Calculated properties

| compound | space group | system | theory | result |
|---|---|---|---|---|
| CuPt-ordered GaAlAs2 | - | -1.5% uniaxial strain along [0001] | GFN1-xTB (tight binding) | strain energy E_s 1.509 meV atom⁻¹; uniaxial stress (tension positive) -1.420 GPa |
| orthorhombic B3PAs2 | Imm2 | +0.8% biaxial strain in the (100) plane | PET-MAD-S 1.6 (machine-learned potential) | strain energy E_s 1.842 meV atom⁻¹; mean in-plane normal stress in the tension-positive convention 2.817 GPa |
| rhombohedral RuNi4Si10 | R-3m | - | PBEsol | volume 13.4 Å^3/atom |
| rhombohedral V2IrNiSi2 | R3m | - | PBEsol | average DOS within approximately ±0.2 eV of the Fermi level 0.769 states/eV per atom |